DFT results

compound; functional; length of the Ti-O bond to the dissociating ligand before dissociation [angstrom]; Wiberg-Mayer bond order to the leaving group (total); relaxed force constant of the cleaved bond, before cleavage [N/m]; q_Bader(LG), reactant (LG = leaving group) [e]; non-ZPE-corrected dissociation energy to fragments in their unrelaxed geometries [kJ mol⁻¹]
gas-phase reaction Ti(NMe2)3(OiPr) → Ti(NMe2)3 + OiPr; PBE0-D3(BJ); 1.805; 0.92; 329; -0.62; 478
the gas-phase reaction Ti(NMe2)3(OSiH3) → Ti(NMe2)3 + OSiH3; PBE0-D3(BJ); 1.843; 0.78; 318; -0.69; 555